Simulation summary

HSE06+BSE gives KO (Cmce) a binding energy of the lowest direct exciton of 2.997 eV.